{"formula": "β-Si3N4", "sg": "P63/m", "case": "interstitial Si, net spin 0 μB at charge 0 and 1 μB at charge -1", "xc": "DD-r2SCAN", "remark": "the spin is unsure", "transition level ε(0/1−) measured from the VBM [eV]": 4.58, "transition level ε(0/1−) measured down from the CBM [eV]": 2.37}
{"formula": "baddeleyite-type HfO2", "case": "Cu_{Hf}, N↑ − N↓ equivalent to 1 μB at q = 0 and 2 μB at q = -1, higher-lying local minimum at q = 0", "xc": "HSE06", "remark": "the same atoms are lower as another defect; may be a broken-symmetry spin state; the spin is unsure", "transition level ε(0/1−) measured from the VBM [eV]": 0.65, "transition level ε(0/1−) measured down from the CBM [eV]": 5.07}